formula & space group & system & measured & method & work function [eV] \\
\hline
TaNbC2 & P-6m2 & (11-20) surface, 5.6 Å film & - & DFT-PBEsol & 3.95 \\
Ru5Si3 (100) & Pbam & 10.4 Å slab & - & DFT (LDA) & 4.79 \\
Sn2AuPd (11-20) & P-3m1 & 4.2 Å slab & - & DFT-PBE & 4.15 \\
hcp hafnium (11-20) & - & 6.4 Å slab & Hf (P63/mmc): work function 3.53 eV (Richardson plot, bulk metal, thermionic emission) & optB88-vdW & 2.78 \\
CoPd & - & (100) film, about 8 Å thick ({110} on the underlying cubic axes), with Ni for the outermost Pd & - & DFT-PBEsol & 4.48 \\
hcp silver (0001) & - & 9.4 Å slab & Ag (phase not stated): work function 4.64 eV (one particular crystal face) & DFT-PBEsol & 4.58 \\
ordered W0.5Mo0.5 (001) & P2_1/m & 15.4 Å slab & - & DFT-PBEsol & 4.39 \\
WTa (110) & Cmme & 7.9 Å slab & - & DFT-PBEsol & 4.12 \\